Calculations on ordered Ta0.2Nb0.8N [Amm2, orthorhombic] (under biaxial strain of +0.8% in the (001) plane) with r²SCAN yield a longest N–X distance (X = first-shell neighbor) of 2.252 Å and a (001) out-of-plane strain of -0.456 %.

With LDA, we obtain for ScIn2BN4 [C2/m] a calculated smallest direct gap of 0.429 eV.

Calculations on ordered Mg0.5Hg0.5Se [P3m1, trigonal] with PET-MAD-S 1.6 (machine-learned potential) yield a formation energy per atom of -0.85 eV/atom.

Calculations on Cu2InGaO4 [P-3m1] (+2.4% biaxial strain in the (0001) plane) with GGA-PBE yield a volume of 13.3 Å^3/atom.

With GGA-PBE, we obtain for a 2D form of PbBrI (remark: doubtful) an electron affinity of 4.17 eV.

Measurements on TiO2 (anatase, I41/amd) find a smallest direct gap of 3.5 eV. With GW (G₀W₀@PBE), we obtain for fluorite titanium(IV) oxide [Fm-3m, cubic] a calculated smallest direct gap of 2.883 eV.

With PBE+D3(BJ), we obtain for ordered In0.25Ga0.75Te [P3m1, trigonal] a volume of 31.0 Å^3/atom.

With PET-OMat-S (machine-learned potential), we obtain for Nb3V2N5 [R-3m, rhombohedral] (6 GPa) a volume of 9.9 Å^3/atom.